r2SCAN ΔSCF on r2SCAN+rVV10 geometries gives a Mg atom (in C5H5Mg; bonded to 5 C, and to Ge of the surface) of the adsorbed product of the step Ge-H* + MgCp2 → Ge-Mg(C5H5)* + CpH on H/Ge(100)-(2×1) (1 ML, one H per dimer atom) (areal coverage of 0.78 per square nanometer) (remark: its lab check passed, but had no case like this; its calibration, in a metal, may not carry over; the product may have lower forms) a Mg 2p3/2 BE (vs. E_vac of the adsorbate-free surface, one-point calibration to experiment) of 55.36 eV.